Formula, Symmetry, Case, Method, Remark, Result
amorphous SiO₂ surface bearing 4.1 OH groups per nm², -, "reaction O-[C3H9Si]* + HfI4 → O-HfI3* + [C3H9Si]I at a full inhibitor layer of (dimethylamino)trimethylsilane (bound by SiMe3(NMe2) + H* → SiC3H9* + C2H7N; 2.8 per nm²), less one molecule per cell,, supercell area 1.45 nm², p_gas = 10 Pa", transition-state theory on optB88-vdW//r²SCAN+rVV10, not checked against measurements; an unconfirmed saddle; one patch of a glass that a learned potential made; the slab has a lower form; with estimated vibrations, base-10 logarithm of the unimolecular rate constant from the adsorbed state in s⁻¹ at 250 °C -8.6
ordered Hf₀.₅Zr₀.₅O₂, "Pc, #7", "F_O defect, polar orthorhombic phase, Hf and Zr in alternate (001) planes, charge +1, at a 3-fold site of O, C1 symmetry, atom: the defect's F, with 2 Hf, 1 Zr and 2 O as neighbours", RPBE at r²SCAN's lattice, -, Einstein frequency along the stiffest axis (all other atoms fixed) 438 cm⁻¹
a-InGaZnO₄ model prepared by cooling at 3 K/ps, -, "O atom (bonded to 3 In and 1 Ga; 2.52 Å from the defect) at an O vacancy holding one H (charge -1; as H on metal; the missing O was bonded to 2 In, 1 Ga and 1 Zn; nearest metals In at 1.3 Å, In at 2.1 Å, Ga at 2.3 Å, Zn at 2.7 Å and Ga at 3.4 Å)", HSE06 on r²SCAN geometries, "such values missed their lab check; a learned potential made the glass; metals trap two of the electrons, and in HSE06 such forms are almost never as stable as charge +1", ¹⁷O quadrupolar coupling constant C_Q -3.30 MHz
Si2N2O, Cmc21, "O on N's site next to a vacancy of Si, charge -2, spin 1/2, about C1 symmetry, nucleus: Si with 3 N at 1.64 to 1.77 Å and 1 O at 1.65 Å, 3.08 Å from the atom with the most spin", r²SCAN on HSE06 geometries, the isotropic part lacks core polarization, isotropic hyperfine interaction with the ²⁹Si nucleus 11.8 MHz; anisotropic HF interaction constant b for ²⁹Si (defined by A∥ = a + 2b) 0.57 MHz
H-covered Si(001)-2×1, -, "reaction SiH3(g) + H* → SiH4(g) (abstraction by a radical) at a surface Si atom, lateral cell area of 2.36 nm²", transition-state theory on rev-vdW-DF2//r²SCAN+rVV10, r2SCAN+rVV10 missed its lab check on barriers; a barrierless path may exist, "lg(r/s⁻¹) per free surface site, gas → TS, 1 Torr, 400 °C 4.7; lg(r/s⁻¹) per free surface site, gas → TS, 1 Torr, 600 °C 4.5; lg(r/s⁻¹) per free surface site, gas → TS, 1 Torr, 800 °C 4.5; lg(r/s⁻¹) per free surface site, gas → TS, 1 Torr, 1000 °C 4.4"
β-Si₃N₄, -, "V_N–Ge_Si pair, N site, CN = 3 (Si), d_avg = 1.74 Å, M = 0 μB (q = -1), 1 μB (q = -2), metastable at q = -1", DD-r²SCAN, such values missed their lab check, "spectral width of the emission at T = 0 K (h⁺ capture, initial q = -2) 0.59 eV"
ZrO2, P42/nmc, Cd on Zr's site, DD-RSH-CAM, this charge state isn't settled, "r_min(Cd–O), charge state q = +2 2.22 Å; off-center displacement of Cd (charge state +2) 0.06 Å; r_min(Cd–O), charge state q = 0 2.21 Å; off-center displacement of Cd (charge state 0) 0.03 Å; r_min(Cd–O), charge state q = -2 2.23 Å; off-center displacement of Cd (charge state -2) 0.00 Å"
gaseous WClBr2, -, name: dibromochlorotungsten, ωB97M-V//ωB97X-D3(BJ), -, anion energy change on optimisation from the neutral molecule's geometry -0.58 eV
SiI on Si-terminated C54-TiSi₂(111), -, -, optB88-vdW//rev-vdW-DF2, the same calculation in rev-vdW-DF2 missed its lab check, E_f [SiH₄(g)/HI(g)/H₂(g) reference] -0.99 eV
intact Al–O bond near the amorphous Al₂O₃/amorphous InGaZnO₄ interface, -, "0.3 Å into the amorphous InGaZnO4 from interface 1, total charge 0, reaction: among the atoms of Al-O + HF, a step that breaks In-O, In-O, In-O, In-O, In-O, O-Al and O-H and forms In-F, In-O, In-O, In-O, In-O, O-Al and O-H", r²SCAN+rVV10 + transition-state theory with a kT/h prefactor, one path at one site in one model; a more direct path may be much lower; may include a change elsewhere in the stack; not checked against measurements, "lg(kf/s⁻¹), ZPE-corrected, at 125 °C -8.8; lg(kf/s⁻¹), ZPE-corrected, at 400 °C 0.3; log10 of the reverse-reaction rate per second with zero-point vibrational energy correction, 125 °C -6.3; log10 of the reverse-reaction rate per second with zero-point vibrational energy correction, 400 °C 1.8"
Al–Br bond scission of AlBr* to Al* + Br* over Mo(110), -, -, RPBE//rev-vdW-DF2, this method puts whole depositions too far uphill, ΔE_rxn (species adsorbed separately) -0.11 eV
Ni(cyclo[CCHCHCHCH]) adsorbed on Al/Ni-terminated NiAl(110) precovered with 3.2 I per nm², -, lateral cell area: 0.94 nm², RPBE//rev-vdW-DF2, the same calculation in rev-vdW-DF2 missed its lab check on clean surfaces, "E_f [reference phases: Ni(s), CH₄(g), H₂(g)] 7.91 eV"
bond scission step SiCl₃N(C(CH₃)(NCH₃))(CH₃)* → SiCl₂N(C(CH₃)(NCH₃))(CH₃)* + Cl* on the Si termination of CoSi₂(111), -, -, harmonic transition-state theory on r²SCAN+rVV10//rev-vdW-DF2, the same calculation in rev-vdW-DF2 missed its lab check on barriers; the saddle is mainly another motion than the bond's breaking, "lg(k_rev/s⁻¹) at 300 °C, site-normalised, unit coverages -11.5; log10 of the reactive sticking probability at 300 °C -9.0"
"initially bare Ru(0001), after adsorbing 15.9 N per nm²", -, "reaction NH3(g) → N(surface) + 3/2 H2(g), 0.76 nm² cell", r²SCAN+rVV10, "this method missed its lab check; a rebuilt layer, which a real surface needn't reach", average reaction energy from zero to this coverage 0.82 eV
interstitial F at the coincidence interface of tetragonal MoSi2(110) with β-Si3N4(0001), -, "interfacial solute density of one atom per 0.53 nm², 3:1 surface cells in coincidence at 29.9°, Si₃N₄ side strained by 3.1% and 2.8%", RPBE, "not checked against measurements; an idealized interface, with no sites tried inside the Si3N4", "segregation energy of the most favorable segregation site, with respect to an interstitial site in bulk MoSi₂ (negative for binding) -4.89 eV"
α-Al₂O₃, "R3̄c, #167", "Y_Al defect, μ_tot(q = +1) = 1 μB, μ_tot(q = 0) = 0 μB", HISS, this method missed its lab check, (1+/0) defect level above the top of the valence band 0.88 eV; (1+/0) defect level below the bottom of the conduction band 8.57 eV
gaseous SnH2(OH)⁻, -, "singlet, anion of: dihydrido(hydroxo)tin", ωB97X-D3(BJ), -, zero-point energy 0.648 eV; lowest harmonic vibrational frequency 258 cm⁻¹; largest harmonic wavenumber 3896 cm⁻¹
gas-phase reaction BH2(NH2) → BH + NH3, -, -, ωB97M(2)//PBE0-D3(BJ), not checked against measurements; the saddle lies below the separated products; the program warned about an electronic state, one-step enthalpy of the transition state relative to the reactants at 298 K 462.0 kJ mol⁻¹
zinc-blende SiGe, F-43m, "interstitial B, an ordered alloy, charge +1, atom: Si with 1 B at 2.02 Å, 3 Si at 2.56 to 2.57 Å and 3 Ge at 2.58 Å, part of the defect", PBEsol ΔSCF on r²SCAN geometries, such values missed their lab check; one k-point can split like atoms by about 0.3 eV; the frozen core may make Si's shifts 10 to 20% too large, Si 2p core-level binding energy shift from the defect-free crystal 0.97 eV
monoclinic HfO₂, "P2₁/c, #14", "Hᵢ–La_Hf pair, total spin moment of 1 μB in the -1 charge state and 0 μB in the -2 charge state, with a metastable structure in the -1 charge state", r2SCAN meta-GGA, one charge is never the lowest (negative U); the host also self-traps holes; such energies were too low in their lab check, "vertical transition energy for radiative hole capture, initial charge state -2 0.44 eV; vertical photoionization energy for hole emission from charge state -1 3.76 eV"
gas-phase dissociative ionization e⁻ + SnMe3(OMe) → SnMe2(OMe)⁺ + CH3 + 2 e⁻, -, -, ωB97M-V//ωB97X-D3(BJ), not checked against measurements, 0 K thermochemical limit for the reaction 9.46 eV
Al₃V, "I4/mmm, #139", "V-rich by 0.2 at.%, D0_22 phase", r²SCAN + transition-state theory with r²SCAN vibrations, this method missed its lab check on diffusion in compounds; a lower path may exist, "Ea of the formula-unit net-transport diffusivity (not tracer) at 300 °C, ∥ c 2.83 eV; log10 Dc of whole formula units (Dc in cm²/s, net transport along c, not tracer) at 100 °C -40.6; log10 Dc of whole formula units (Dc in cm²/s, net transport along c, not tracer) at 300 °C -27.2; log10 Dc of whole formula units (Dc in cm²/s, net transport along c, not tracer) at 400 °C -23.6; D0 for net transport of whole formula units (not tracer), ∥ c 0.004 cm²/s; ΔV* of the net-transport diffusivity of whole formula units (not tracer), along c 1.02 atomic volumes"
isolated neutral Ti–Y atom pair, -, "lowest electronic state found, positive when Y carries the partial positive charge", scalar-relativistic r²SCAN, -, dipole moment with the atoms 2 Å apart 0.54 D; dipole moment with the atoms 2.2 Å apart -0.55 D
MnP-type NiSi(010) with one surface Ni vacancy per cell, -, surface cell area 114 Å², PBEsol + Boltzmann transport, the same calculation in r2SCAN missed its lab check on pure metals, "1 − p, with p the Fuchs specularity parameter (0 for specular reflection) 0.571; resistivity increase due to surface scattering times film thickness, per surface, for thick films, averaged over the direction of current flow 12.42 μΩ cm nm; thickness-normalised excess resistivity Δρ·d for one surface of a thick film, current in the [100] direction 9.02 μΩ cm nm; thickness-normalised excess resistivity Δρ·d for one surface of a thick film, current in the [001] direction 15.80 μΩ cm nm; per-defect diffuse scattering cross section 20.2 Å²; rise in ρd above the clean-surface value, normalised to one defect per nm² 4.40 μΩ cm nm"